Simulation summary

| Crystal | Space group | Case | Theory | Remark | Result |
|---|---|---|---|---|---|
| Si | Fd-3m, cubic | interstitial Si at the 30° Shockley partial, Burgers vector 1/6⟨112⟩, line along ⟨110⟩, glide plane (111), core structure: glide set, with its core atoms paired along the line, one defect per 15.4 Å of line | r²SCAN | this method missed its lab check | dislocation binding energy with the Fermi level at the middle of the band gap, positive if attractive, defect charge +2 in the bulk and 0 at the dislocation core 1.52 eV; segregation energy to the dislocation for charge state +1, sign chosen so that positive means attraction 1.27 eV; segregation energy to the dislocation for charge state 0, sign chosen so that positive means attraction 1.63 eV |
| bare wurtzite ZnO(10-10) | - | ordered monolayer of the phosphonic acid C8H19O3P (R-PO(OH)2 → RPO3H* + H*, R = octyl, H* on a surface anion), molecular coverage 2.98 nm⁻², 1 per periodic cell | rev-vdW-DF2 | this kind of calculation missed its lab check; such changes were mostly too negative | ΔWF upon coating (vacuum-level offset, band bending not included) -0.61 eV |
| (101)-oriented alpha-cristobalite SiO₂ with 4.9 Q3 Si-OH surface sites per nm² | - | band of the Si-I stretch of I bonded to Si (mixed with the skeletal bend at SiH2 bonded to I and O; one mode per cell) at the reacting site before the step O-SiH2I* + H2O → O-SiH2(OH)* + HI (earlier: SiH2I2 binds at O-H and loses I as HI), cell area 1.6 nm² | rev-vdW-DF2 | such values missed their lab check in r2SCAN+rVV10; less sure, as it couples to atoms that were held | vibrational frequency in the harmonic approximation 340 cm⁻¹ |
| initially bare CoSi2(111), ending in a Si-Co-Si trilayer, after adsorbing 3.6 H per nm² | - | reaction H(g) → H(surface), 1.10 nm² surface cell | RPBE//r2SCAN+rVV10 | not checked against measurements | mean energy of reaction for building up this coverage from zero -2.69 eV |